First-principles data

Calculations on the reaction O-SiH2(NHtBu)* + H2O + H2O → O-SiH2(OH)* + tBuNH2 + H2O (co-reactant's ligand exchange; following O-H* + SiH2(NHtBu)2 → O-SiH2(NHtBu)* + tBuNH2; the grafted Si is bonded to one O of the surface) on α-cristobalite SiO2(101) with 4.9 single silanols per nm² (1.63 nm² cell) with transition-state theory on rev-vdW-DF2//r²SCAN+rVV10 (remark: r2SCAN+rVV10 missed its lab check on barriers; a higher saddle may lie on the way; a lower path may exist; the products lie above the transition state) yield a log10[k(100 °C)/s⁻¹], starting from the adsorbed state of 0.2, a log10[k(200 °C)/s⁻¹], starting from the adsorbed state of 2.6, a log10[k(300 °C)/s⁻¹], starting from the adsorbed state of 4.0 and a log10[k(400 °C)/s⁻¹], starting from the adsorbed state of 5.1.
Calculations on the etch step *TiF + *F → TiF2(g) (the Ti is an adatom, and takes F from the terrace) on Ti(0001) whose terrace holds 0.8 F atoms per nm² (surface area of 1.19 nm² per cell) with transition-state theory on rev-vdW-DF2//r²SCAN+rVV10 (remark: not checked against measurements; a higher saddle may lie on the way; its electronic state is in doubt; r2SCAN+rVV10's magnetism here may be an artefact; the products lie above the transition state) yield a log10 k for crossing the barrier at 25 °C (k in s⁻¹) of 1.9, a log10 k for crossing the barrier at 250 °C (k in s⁻¹) of 6.7 and a log10 k for crossing the barrier at 600 °C (k in s⁻¹) of 9.3.
With transition-state theory on ωB97M-V//r²SCAN+rVV10 with a CCSD(T) cluster correction, we obtain for the reaction SiH2CH3* → SiH* + CH4(g) (elimination from an adsorbed fragment; the group's CH3 leaves with one of its own H atoms) at two bonded surface atoms (Ge-SiH2CH3 and Ge-H) on otherwise H-passivated Si(110) surface (A = 1.25 nm² per surface cell) (remark: not checked against measurements) a log₁₀ of the first-order rate constant for crossing the barrier from the start of the path, in s⁻¹, at 400 °C of -8.1, a log₁₀ of the first-order rate constant for crossing the barrier from the start of the path, in s⁻¹, at 600 °C of -3.1, a log₁₀ of the first-order rate constant for crossing the barrier from the start of the path, in s⁻¹, at 800 °C of 0.0 and a log₁₀ of the first-order rate constant for crossing the barrier from the start of the path, in s⁻¹, at 1000 °C of 2.2.
Calculations on the reaction GeH3Cl(g) → GeH3* + Cl* (dissociative adsorption) at two bonded surface atoms (bare Si and bare Si) on otherwise H-covered Si(110) (1.25 nm² cell) with transition-state theory on rev-vdW-DF2//r²SCAN+rVV10 (remark: r2SCAN+rVV10 missed its lab check on barriers) yield a log10[k(800 °C)/s⁻¹], starting from the adsorbed state of 11.9 and a log10[k(1000 °C)/s⁻¹], starting from the adsorbed state of 11.9.
Calculations on the reaction NH2* → NH* + H* (decomposition of an adsorbed fragment; the group's H moves to a surface Si atom that is two bonds from its site) at two neighbouring atoms of a step's edge (Si-NH2 and bare Si) on otherwise hydrogen-covered (0001̄) face of 4H-SiC with bilayer steps (A = 2.62 nm² per surface cell) with transition-state theory on HSE06-D3(BJ)//r²SCAN+rVV10 with a ωB97M-V cluster correction (remark: r2SCAN+rVV10 missed its lab check on barriers) yield a log10 k (k in s⁻¹) at 1100 °C of 6.5, a log10 k (k in s⁻¹) at 1350 °C of 7.5 and a log10 k (k in s⁻¹) at 1600 °C of 8.2.
With transition-state theory on rev-vdW-DF2//r²SCAN+rVV10, we obtain for the etch step *WOF2 + *F → WOF3(g) (the W is an adatom, and takes F from the terrace) on W(110) whose terrace holds 8.0 F atoms per nm² (surface area of 1.13 nm² per cell) (remark: not checked against measurements; a higher saddle may lie on the way; the products lie above the transition state; the saddle may be that of another motion) a log10 k for crossing the barrier at 25 °C (k in s⁻¹) of 3.8, a log10 k for crossing the barrier at 250 °C (k in s⁻¹) of 8.0 and a log10 k for crossing the barrier at 600 °C (k in s⁻¹) of 10.3.
Calculations on the reaction H* + H* → H2(g) (recombinative desorption) at neighbouring atoms of two dimers in one row (Si-H and Si-H) on otherwise clean silicon (001) surface with 2×1 periodicity and a single arsenic atom immediately below the reaction site (A = 2.36 nm² per surface cell) with transition-state theory on r²SCAN+rVV10 (remark: this method missed its lab check on barriers; a bare dimer is flat rather than buckled in some state; its electronic state is in doubt; the path was followed in a higher electronic state) yield a log10 k (k in s⁻¹) at 400 °C of -3.4, a log10 k (k in s⁻¹) at 600 °C of 0.6, a log10 k (k in s⁻¹) at 800 °C of 3.1 and a log10 k (k in s⁻¹) at 1000 °C of 4.8.
With transition-state theory on HSE06-D3(BJ)//r²SCAN+rVV10, we obtain for the reaction Cl* + H* → HCl(g) (recombinative desorption) at the two atoms of one dimer (Si-Cl and Si-H) on Si(001)-2×1 with H background coverage around the reaction site and one P atom just beneath that site (A = 2.36 nm² per surface cell) (remark: r2SCAN+rVV10 missed its lab check on barriers; its electronic state is in doubt) a log10 k (k in s⁻¹) at 400 °C of -1.7, a log10 k (k in s⁻¹) at 600 °C of 1.9, a log10 k (k in s⁻¹) at 800 °C of 4.1 and a log10 k (k in s⁻¹) at 1000 °C of 5.7.
Calculations on the reaction O-H* + TiCl4 → O-TiCl3* + HCl (first ligand exchange) on OH-terminated α-Al₂O₃(0001) with a bridging-OH coverage of 15.3 per nm² (A = 1.37 nm² per surface cell) with transition-state theory on ωB97M-V//r²SCAN+rVV10 (remark: r2SCAN+rVV10 missed its lab check on barriers; the products lie above the transition state) yield a log10 of the rate coefficient in s⁻¹ for the barrier crossing out of an intermediate at 100 °C of 5.0, a log10 of the rate coefficient in s⁻¹ for the barrier crossing out of an intermediate at 200 °C of 6.8, a log10 of the rate coefficient in s⁻¹ for the barrier crossing out of an intermediate at 300 °C of 7.9 and a log10 of the rate coefficient in s⁻¹ for the barrier crossing out of an intermediate at 400 °C of 8.7.
With transition-state theory on rev-vdW-DF2//r²SCAN+rVV10, we obtain for the reaction Cl* + AlMe2* → AlMe2Cl (ligand's removal by a reducing agent's fragment; following AlMe2Cl → AlMe2* + Cl*; the grafted Al is bonded to three Mo of the surface) on bare Mo(110) (1.12 nm² cell) (remark: not checked against measurements; the products lie above the transition state) a log10 k (k in s⁻¹) at 100 °C of 6.2, a log10 k (k in s⁻¹) at 200 °C of 7.4, a log10 k (k in s⁻¹) at 300 °C of 8.3 and a log10 k (k in s⁻¹) at 400 °C of 8.9.
Calculations on the etch step *Cu + *I → CuI(g) (the Cu is an adatom, and takes I from the terrace) on Cu(100) with 1.0 I per nm² on its terrace (1.01 nm² cell) with transition-state theory on rev-vdW-DF2//r²SCAN+rVV10 (remark: not checked against measurements; a higher saddle may lie on the way; the products lie above the transition state) yield a log10 k for crossing the barrier at 25 °C (k in s⁻¹) of 9.2, a log10 k for crossing the barrier at 250 °C (k in s⁻¹) of 10.4 and a log10 k for crossing the barrier at 600 °C (k in s⁻¹) of 11.1.
Calculations on the reaction O-ZnEt* + O3 → O-Zn(OOOEt)* (oxidant's insertion; following O-H* + ZnEt2 → O-ZnEt* + C2H6; the grafted Zn is bonded to one O and one OH of the surface) on hydroxylated wurtzite ZnO(0001) with 5.6 bridging OH/nm² (A = 1.08 nm² per surface cell) with transition-state theory on HSE06-D3(BJ)//r²SCAN+rVV10 (remark: not checked against measurements; an electron probably moves on adsorption; its electronic state is in doubt; one determinant describes ozone poorly; the polar slab has an unscreened field; the surface has already gained unpaired spins) yield a log10[k(100 °C)/s⁻¹], starting from the adsorbed state of 11.8.
Calculations on the reaction AsH2C(CH3)3(g) → AsHC(CH3)3* + H* (dissociative adsorption) at neighbouring atoms of two dimers in one row (bare Ge and bare Ge) on bare germanium (001) wafer surface, 2×1 reconstructed (A = 2.56 nm² per surface cell) with transition-state theory on HSE06-D3(BJ)//r²SCAN+rVV10 (remark: r2SCAN+rVV10 missed its lab check on barriers) yield a log10[k(300 °C)/s⁻¹], starting from the adsorbed state of 7.1, a log10[k(400 °C)/s⁻¹], starting from the adsorbed state of 7.9 and a log10[k(500 °C)/s⁻¹], starting from the adsorbed state of 8.6.
Calculations on the reaction N-HfCl2(NH2)* + NH3 → N-HfCl(NH2)2* + HCl (co-reactant's ligand exchange; following N-H* + HfCl4 → N-HfCl3* + HCl and then N-HfCl3* + NH3 → N-HfCl2(NH2)* + HCl; the grafted Hf is bonded to one N and three NH2 of the surface) on β-Si₃N₄(0001) bearing 6.0 NH₂ groups and 6.0 NH groups per nm² (A = 1.50 nm² per surface cell) with transition-state theory on rev-vdW-DF2//r²SCAN+rVV10 (remark: r2SCAN+rVV10 missed its lab check on barriers; the products lie above the transition state) yield a log10 of the rate coefficient in s⁻¹ for the barrier crossing out of an intermediate at 300 °C of 3.8 and a log10 of the rate coefficient in s⁻¹ for the barrier crossing out of an intermediate at 400 °C of 5.1.
Calculations on the reaction Sb (second layer) + Si (top layer) → Sb (top layer) + Si (second layer) (direct exchange between the top two layers; the two bonded atoms swap places directly, with no adatom or vacancy to help) on clean silicon (001) 2×1 surface under an equibiaxial in-plane strain of −3.0% (A = 2.22 nm² per surface cell) with transition-state theory on RPBE//r²SCAN+rVV10 (remark: not checked against measurements) yield a log10 k (k in s⁻¹) at 400 °C of 10.3, a log10 k (k in s⁻¹) at 600 °C of 11.0, a log10 k (k in s⁻¹) at 800 °C of 11.4 and a log10 k (k in s⁻¹) at 1000 °C of 11.7.
With transition-state theory on HSE06-D3(BJ)//r²SCAN+rVV10 with a ωB97M-V cluster correction, we obtain for the reaction Sn (second layer) + Si (top layer) → Sn (top layer) + Si (second layer) (direct exchange between the top two layers; the two bonded atoms swap places directly, with no adatom or vacancy to help) on H-covered Si(001)-2×1, strained by +1.5% in its plane (2.44 nm² cell) (remark: not checked against measurements) a log10 k (k in s⁻¹) at 400 °C of -9.3, a log10 k (k in s⁻¹) at 600 °C of -3.9, a log10 k (k in s⁻¹) at 800 °C of -0.5 and a log10 k (k in s⁻¹) at 1000 °C of 1.9.
With transition-state theory on HSE06-D3(BJ)//r²SCAN+rVV10, we obtain for the reaction O-H* + HfBr4 → O-HfBr3* + HBr (first ligand exchange) on hydroxylated monoclinic HfO2(-111), with 2.3 terminal OH and 2.3 bridging OH per nm² (1.31 nm² cell) (remark: r2SCAN+rVV10 missed its lab check on barriers; a lower path may exist; other bonds change too; the products lie above the transition state) a log10[k(100 °C)/s⁻¹], starting from the adsorbed state of 2.8, a log10[k(200 °C)/s⁻¹], starting from the adsorbed state of 4.9, a log10[k(300 °C)/s⁻¹], starting from the adsorbed state of 6.2 and a log10[k(400 °C)/s⁻¹], starting from the adsorbed state of 7.2.